crystal	space group	system	theory	result
Ni2In3	#164	Fe_In center (11-fold site), 1 in every 18 substituted	HSE06	near-Fermi-level density of states (DOS, window half-width ≈ 0.4 eV) 0.291 states/eV per atom; spin polarisation near the Fermi level -5.36 %; maximum site-projected spin moment 3.572 μ_B
TaMo3S4Te4	#6	-	r2SCAN	near-Fermi-level density of states (DOS, window half-width ≈ 0.4 eV) 0.290 states/eV per atom
Zr3InB	#221	C_B center, with 25% carbon	HSE06	near-Fermi-level density of states (DOS, window half-width ≈ 0.4 eV) 0.422 states/eV per atom
TaAl2	#62	-	EV93	near-Fermi-level density of states (DOS, window half-width ≈ 0.4 eV) 0.393 states/eV per atom
Au2Cu	Pnma	-	BLYP	near-Fermi-level density of states (DOS, window half-width ≈ 0.4 eV) 0.300 states/eV per atom
ζ-Cu10Sn3	#176	Ge_Sn center, 1 in every 6 substituted	HSE06	near-Fermi-level density of states (DOS, window half-width ≈ 0.4 eV) 0.177 states/eV per atom
Sr8BiSb5	#82	-	HSE06	near-Fermi-level density of states (DOS, window half-width ≈ 0.4 eV) 0.638 states/eV per atom
SrPdTe	#187	-	r2SCAN+SOC	near-Fermi-level density of states (DOS, window half-width ≈ 0.4 eV) 0.117 states/eV per atom
FeInGaO4	#74	Ga_Fe^{×} center, simulation box of 28 atoms	PBEsol	near-Fermi-level density of states (DOS, window half-width ≈ 0.4 eV) 0.330 states/eV per atom; spin polarisation near the Fermi level -88.59 %; cell spin magnetic moment 11.68 μ_B; maximum site-projected spin moment 3.433 μ_B
SnSi7	#11	Al_Sn center, with 12.5% aluminum	HSE06	near-Fermi-level density of states (DOS, window half-width ≈ 0.4 eV) 0.086 states/eV per atom
FeCo2Ga	Fm-3m	Sc substituting for Fe, 1 in 8	r2SCAN	near-Fermi-level density of states (DOS, window half-width ≈ 0.4 eV) 0.467 states/eV per atom; spin polarisation near the Fermi level -15.54 %; cell spin magnetic moment 36.42 μ_B; maximum site-projected spin moment 2.937 μ_B
MgSc2Ru4Al	#123	-	HSE06	near-Fermi-level density of states (DOS, window half-width ≈ 0.4 eV) 0.682 states/eV per atom
Y8Au4MgInGa2	#10	-	r2SCAN	near-Fermi-level density of states (DOS, window half-width ≈ 0.4 eV) 0.668 states/eV per atom
RhCu2In	#123	Ag_Rh center, 1 in every 8 substituted	optPBE-vdW	near-Fermi-level density of states (DOS, window half-width ≈ 0.4 eV) 0.299 states/eV per atom
Fe3Ni5	#65	Zn_Ni center (site 2 of 3), 1 in every 20 substituted	PBEsol	near-Fermi-level density of states (DOS, window half-width ≈ 0.4 eV) 0.877 states/eV per atom; spin polarisation near the Fermi level -49.51 %; cell spin magnetic moment 43.44 μ_B; maximum site-projected spin moment 2.740 μ_B
Nb2W2S3Se5	#6	-	SCAN+rVV10	near-Fermi-level density of states (DOS, window half-width ≈ 0.4 eV) 0.383 states/eV per atom